First-principles data

Compound  Case  Functional  Remark  Result
periclase (magnesium oxide)  point defect Mn_Mg, charge state +2, 3 unpaired electrons  r²SCAN + T-matrix  not checked against measurements; the defect's scattering is probably a little low; a charged defect's resonance can depend on the cell's size; leaves out scattering by the defect's spin or reorientation  f_res,min from the phonon scattering phase shifts, sharp or broad resonance 11 THz
gas-phase abstraction reaction Rh(C5H4C2H5)(CO)2 + OH → Rh(cyclo[C(CHCH3)CHCHCHCH])(CO)2 + H2O  -  PW6B95-D3(BJ)//ωB97X-D3(BJ)  the same calculation in ωB97M-V missed its lab check on activation energies  doublet TS enthalpy relative to isolated reactants (T = 298 K) -34.6 kJ/mol